DFT results

r2SCAN ΔSCF on r2SCAN+rVV10 geometries run on (101) surface of α-cristobalite SiO2 with a single-silanol density of 4.9 nm⁻², C atom (in CHFeO2; bonded to H and 2 O) of the adsorbed product of the step O-Fe(C5H5)* + HCOOH → O-Fe(O2CH)* + CpH (earlier: FeCp2 binds at O-H and loses Cp as CpH), coverage 0.61 per nm² (remark: not checked against measurements; the product may have lower forms) finished: C 1s CLS, initial-state component, relative to C bonded to H and 2 O in HCOOH(g) = 0.27 eV
r2SCAN ΔSCF on r2SCAN+rVV10 geometries run on wurtzite ZnO(10-10) fluorinated to 11.9 F/nm², C atom (bonded to 2 O and C) of intact adsorbed acetic acid, coverage 0.75 per nm² (remark: not checked against measurements; the surface is metastable, as it has a lower form) finished: initial-state contribution to the C 1s core-level shift relative to C bonded to 2 O and C in gas-phase AcOH = 2.04 eV
r2SCAN ΔSCF on r2SCAN+rVV10 geometries run on clean TiN(100), C atom (bonded to 3 H and N; one of 8 alike) of intact adsorbed Zr(NMe2)4, coverage 0.86 per nm² (remark: not checked against measurements) finished: initial-state part of the C 1s shift (relative to C bonded to 3 H and N in gaseous Zr(NMe2)4, a mean over 8 such atoms, after adding the adsorbate-free surface's work function) = 0.40 eV
r2SCAN ΔSCF on r2SCAN+rVV10 geometries run on bare Cu(111), C atom (bonded to 3 H and N; one of 8 alike) of intact adsorbed Sn(NMe2)4, coverage 0.67 per nm² (remark: not checked against measurements; partly dissociated, with a bond stretched by over 18%; at best metastable, as a reacted form is lower) finished: C 1s initial-state CLS (vs. C bonded to 3 H and N in gas-phase TDMASn, adsorbate-free surface work function added) = 0.62 eV
r2SCAN ΔSCF on r2SCAN+rVV10 geometries run on clean Al(111), C atom (in C8H13Pt; bonded to 3 H and C) of the adsorbed product of the step Pt(MeCp)Me3 → Pt(MeCp)Me2* + Me*, coverage 0.91 per nm² (remark: not checked against measurements; the product may have lower forms) finished: initial-state part of the C 1s shift (relative to C bonded to 3 H and C in gaseous Pt(MeCp)Me3, after adding the adsorbate-free surface's work function) = 0.21 eV
r2SCAN ΔSCF on r2SCAN+rVV10 geometries run on clean W(110), C atom (bonded to 3 H and N; one of 8 alike) of intact adsorbed Hf(NMe2)4, coverage 0.88 per nm² (remark: not checked against measurements; at best metastable, as a reacted form is lower) finished: initial-state part of the C 1s shift (relative to C bonded to 3 H and N in gaseous Hf(NMe2)4, a mean over 8 such atoms, after adding the adsorbate-free surface's work function) = 1.94 eV
r2SCAN ΔSCF on r2SCAN+rVV10 geometries run on (0001) face of alpha-phase Al2O3, hydroxylated to 5.1 terminally bound and 5.1 bridge-bonded OH per nm², C atom (bonded to O and 2 C; one of 2 alike) of intact adsorbed acetylacetone (enol), coverage 0.73 per nm² (remark: not checked against measurements; a bond of the surface opens) finished: initial-state part of the C 1s shift (relative to C bonded to O and 2 C in gaseous Hacac, C-O 1.25 Å, C-C 1.43 to 1.50 Å) = 1.99 eV